Calculated properties

LAK gives monoclinic Cs2KRbPt2C4 in Cm (remark: doubtful) a hole mass (harmonic mean over directions) of 0.401 m_e. GGA-PBEsol gives Sr2AgAuO4 in C2/m (remark: doubtful) a hole mass (harmonic mean over directions) of 1.303 m_e. GGA-PBEsol gives cubic NbRuBi in F-43m a hole mass (harmonic mean over directions) of 0.649 m_e, a shear modulus (Hill average) of 52.67 GPa, a Young's modulus (Hill average) of 143.0 GPa, an elastic constant C11 of 253.1 GPa and an elastic constant C12 of 124.0 GPa. r²SCAN predicts that orthorhombic Al3As2Sb in Imm2 (remark: doubtful) has a hole mass (harmonic mean over directions) of 0.255 m_e. r²SCAN gives LiTiRhGe in F-43m (remark: doubtful: two programs disagree under PBEsol) a hole mass (harmonic mean over directions) of 0.876 m_e. rSCAN gives Cd4S2SeTe in I-42m a hole mass (harmonic mean over directions) of 0.267 m_e. r²SCAN predicts that tetragonal lithium indium sulfide in P-4m2 has a hole mass (harmonic mean over directions) of 0.647 m_e. HLE16 gives triclinic RbLi2InBr4Cl2 in P-1 (remark: doubtful) a hole mass (harmonic mean over directions) of 4.908 m_e. mBEEF predicts that tetragonal GaAlSb2 in I-42d has a hole mass (harmonic mean over directions) of 0.138 m_e and an energy relative to the P-4m2 structure of -1.96 meV/atom. TASK gives rhombohedral Cd4ZnS3Te2 in R3m a hole mass (harmonic mean over directions) of 0.368 m_e. BEEF-vdW predicts that Mg5SSe4 in I4/mmm (remark: doubtful) has a hole mass (harmonic mean over directions) of 0.410 m_e. GGA-PBEsol predicts that monoclinic Sr6Bi3I2Br in C2/m has a hole mass (harmonic mean over directions) of 0.316 m_e, a shear modulus (Hill average) of 13.16 GPa, a Young's modulus (Hill average) of 33.13 GPa, a highest zone-centre vibration of the computed cell of 132.0 cm⁻¹, an energy of mixing from Sr2BiI and Sr2BiBr in the R-3m structure of 3.858 meV/atom and a Poisson's ratio (Hill average) of 0.259. r2SCAN-L predicts that monoclinic B2Al2PSb2As in C2 has a hole mass (harmonic mean over directions) of 0.247 m_e. LDA predicts that cubic LiGaC in F-43m has a hole mass (harmonic mean over directions) of 0.274 m_e. AK13 predicts that trigonal CsInTe in P3m1 has a hole mass (harmonic mean over directions) of 1.932 m_e. GGA-PBEsol gives RbK2NaBr4 in P2/m a hole mass (harmonic mean over directions) of 1.208 m_e, a shear modulus (Hill average) of 8.20 GPa, a Young's modulus (Hill average) of 21.01 GPa, a Poisson's ratio (Hill average) of 0.281 and a longitudinal speed of sound in a polycrystal of 2.963 km/s. GGA-PBEsol gives trigonal SrSnSO6 in P312 (remark: doubtful) a hole mass (harmonic mean over directions) of 4.296 m_e. r2SCAN+SOC gives FrLiZnTeSe in C2221 a hole mass (harmonic mean over directions) of 0.474 m_e. TM predicts that Pt2GeO6 in C2/m has a hole mass (harmonic mean over directions) of 2.173 m_e. GGA-PBEsol predicts that tetragonal GaAl4P5 in I-4m2 has a hole mass (harmonic mean over directions) of 0.318 m_e, a shear modulus (Hill average) of 46.97 GPa, a Young's modulus (Hill average) of 119.3 GPa, an elastic constant C11 of 158.4 GPa and an elastic constant C12 of 36.14 GPa. GGA-PBEsol gives PbMgSSe in C2/m a hole mass (harmonic mean over directions) of 0.655 m_e, a shear modulus (Hill average) of 30.91 GPa, a Young's modulus (Hill average) of 79.53 GPa, a Poisson's ratio (Hill average) of 0.286 and a longitudinal speed of sound in a polycrystal of 4.076 km/s. GFN1-xTB (tight binding) gives rhombohedral B4P2AsSb in R3m a hole mass (harmonic mean over directions) of 0.224 m_e, a shear modulus (Hill average) of 115.0 GPa, a Young's modulus (Hill average) of 275.1 GPa, an elastic constant C11 of 321.7 GPa and an elastic constant C12 of 71.54 GPa. HISS predicts that Sr3Zn2O5 in Immm (remark: doubtful) has a hole mass (harmonic mean over directions) of 1.684 m_e. vdW-DF predicts that rhombohedral Cd3HgS3Te in R3m has a hole mass (harmonic mean over directions) of 0.133 m_e, a shear modulus (Hill average) of 11.07 GPa, a Young's modulus (Hill average) of 30.87 GPa, an elastic constant C11 of 65.16 GPa and an elastic constant C12 of 43.10 GPa. r2SCAN+D4 gives monoclinic Sr5MgSe6 in C2/m a hole mass (harmonic mean over directions) of 0.460 m_e. r2SCAN+rVV10 gives rhombohedral AuVO3 in R-3 a hole mass (harmonic mean over directions) of 1.695 m_e. GGA-PBEsol gives tetragonal Si5Sn in I-4m2 (remark: doubtful: the gap is so narrow that the bands may be inverted) a hole mass (harmonic mean over directions) of 0.183 m_e. AM05 predicts that rhombohedral MgZnSe2 in R-3m (remark: doubtful: the gap is so narrow that the bands may be inverted) has a hole mass (harmonic mean over directions) of 0.535 m_e. vdW-DF-C09 gives orthorhombic Ga5P2As3 in Imm2 a hole mass (harmonic mean over directions) of 0.148 m_e. LDA predicts that trigonal Rb2KAt3 in P-3m1 has a hole mass (harmonic mean over directions) of 0.718 m_e, a shear modulus (Hill average) of 6.29 GPa, a Young's modulus (Hill average) of 16.36 GPa, an elastic constant C11 of 21.83 GPa and an elastic constant C12 of 7.22 GPa. SCAN+rVV10 predicts that tetragonal Cs2AsF5 in I4mm (remark: doubtful) has a hole mass (harmonic mean over directions) of 6.915 m_e. LDA gives rhombohedral GeCdZn5Se7 in R3m a hole mass (harmonic mean over directions) of 0.354 m_e.